Calculated properties

[DD-PBE0 on HSE06 geometries] alpha-gallium nitride, Sc at the Ga position adjacent to Fe at the Ga position, charge +1, spin 2, about C1 symmetry: total net spin on iron atoms = 3.61 electrons, total net spin on gallium atoms = 0.13 electrons, total net spin on nitrogen atoms = 0.26 electrons, total net spin on scandium atoms = 0.00 electrons
[r2SCAN on HSE06 geometries] periclase (magnesium oxide), Fe at the Mg position, charge +1, spin 5/2, about Oh symmetry: total net spin on iron atoms = 4.16 electrons, total net spin on magnesium atoms = 0.03 electrons, total net spin on oxygen atoms = 0.81 electrons